First-principles data

Compound; Space group; System; Theory; Remark; Result
C1 Si1; F-43m, No. 216; carbon interstitial at the Si-core Lomer edge dislocation, Burgers vector 1/2⟨110⟩, line along ⟨110⟩, glide plane (001), core structure: 5/7 ring, one defect per 12.3 Å of line; r2SCAN meta-GGA; "this method missed its lab check in Si; the crystal between the cell's cores is strongly sheared"; "Eb to the dislocation (Eb > 0 attractive), EF − E_VBM = 0.34 eV 3.68 eV; Eb to the dislocation (Eb > 0 attractive), EF − E_VBM = 1.66 eV 4.37 eV"
Si; Fd-3m, No. 227; S interstitial at the perfect screw dislocation, Burgers vector 1/2⟨110⟩, line along ⟨110⟩, core structure: glide set, reconstructed with a double period, one defect per 15.4 Å of line; HSE06 on r2SCAN geometries; the same calculation in r2SCAN missed its lab check; Eb to the dislocation (q = 0, Eb > 0 attractive) 2.91 eV